Computed values

A neutral V<sub>Ti</sub> center (14-fold site) in GaTi<sub>4</sub>C<sub>2</sub> (space group Cmcm) (vs. pure elements, 42 atoms/cell) was studied in DFT-PBEsol, where its ΔE<sub>f</sub> equals 3.97 eV.
PdNbGe (space group Pnma) was studied in DFT-r2SCAN, where its bulk modulus equals 188 GPa.
Within PET-OMAD-S (machine-learned potential), Ga2AlP3 (space group I-4m2) is found to have a V/N of 20.2 Å³/atom.
Ca4MgTeS4 (space group Immm) was studied in DFT-r2SCAN (remark: doubtful), where its average electron effective mass equals 0.42 m_0.